DFT results

## GdAu6Si2 (space group P4/mmm, No. 123)
PBE results
magnetic moment per atom: 0.00 μB per atom